Calculated properties

compound, space group, case, method, remark, result
Hf1 O4 Zr1, No. 7, "Ga substituting for Hf complexed with F substituting for O (Ga_Hf–F_O), polar orthorhombic phase, Hf and Zr in alternate (001) planes, charge +1, spin 1/2, on the O site with 2 Hf and 1 Zr at a mean 2.11 Å, about C1 symmetry, nucleus: Hf with 7 O at 2.01 to 2.40 Å, 2.4 Å from the atom with the most spin", r²SCAN on HSE06 geometries, "a lower, rearranged state exists; the isotropic part lacks core polarization", isotropic ¹⁷⁷Hf hyperfine coupling a -10.7 MHz; axial ¹⁷⁷Hf hyperfine coupling b (A∥ = a + 2b) -0.71 MHz
4H-SiC, -, "P substituting for Si complexed with B substituting for C (P_Si–B_C), 4H polytype, charge +1, spin 1/2, on the quasi-cubic site of C and the quasi-cubic site of Si, about C1 symmetry, nucleus: Si with 4 C at 1.88 to 1.91 Å, 4.78 Å from the atom with the most spin, mean of 2 alike", PBEsol on HSE06 geometries, -, net spin on the atom (in its Voronoi cell) 0.012 electrons
bare monoclinic HfO2(001), -, "ordered monolayer of the carboxylic acid C12H24O3 (R-COOH → RCOO* + H*, R = 11-hydroxyundecyl, H* on a surface anion)", optB88-vdW on rev-vdW-DF2 geometries, "not checked against measurements; the surface may rebuild to a lower form; a small difference, which magnifies errors; at one density or more, includes a rearrangement of the surface", "reaction energy per added molecule (on going from 2.53 to 3.79 per nm², negative if favourable) -3.7 eV"
alpha-Al2O3, No. 167, "Cu in an interstitial position complexed with Zn substituting for Al (Cu_i–Zn_Al), charge +1, spin 1/2, about C1 symmetry, nucleus: Zn with 6 O at 1.93 to 2.13 Å and 1 Cu at 2.18 Å, part of the defect, 2.18 Å from the atom with the most spin", HSE, the isotropic part lacks core polarization, principal ⁶⁷Zn hyperfine value (smallest in size) -6.32 MHz; principal ⁶⁷Zn hyperfine value (middle in size) -6.47 MHz; principal ⁶⁷Zn hyperfine value (largest in size) -6.56 MHz